Calculated properties

rev-vdW-DF2 run on solid Mo(C5H12N2S)(CO)5 (C5H12N2S has SMILES CN(C)C(=S)N(C)C), molecular crystal, space group P21/c, 4 formula units per primitive cell finished: average Mo-C bond distance = 2.029 Å, average Mo-S bond distance = 2.602 Å, nearest O–H distance between neighboring molecules = 2.43 Å, nearest C–H distance between neighboring molecules = 2.82 Å, nearest O–C distance between neighboring molecules = 3.12 Å, nearest Mo–O distance between neighboring molecules = 4.14 Å